amorphous SiO2 film surface with an areal OH density of 4.1/nm², reaction O-H* + Ru(EtCp)2 → O-Ru(EtCp)* + EtCpH (Ru(EtCp)2 = bis(ethylcyclopentadienyl)ruthenium) at a full inhibitor layer of acetic acid (bound by AcOH + OH* → C2H3O2* + H2O; 3.4 per nm²), supercell area 1.45 nm², p_gas = 10 Pa; transition-state theory on HSE06-D3(BJ)//r2SCAN+rVV10 (remark: not checked against measurements; one patch of a glass that a learned potential made; the slab has a lower form; with estimated vibrations); Arrhenius activation energy at 250 °C, relative to the adsorbed state 3.20 eV; log10 of the rate constant from the adsorbed state in s⁻¹ at 250 °C -19.7; log kb (base 10, backward reaction, s⁻¹) at 250 °C 8.0; log10 of the reaction probability per surface collision at 250 °C -30.9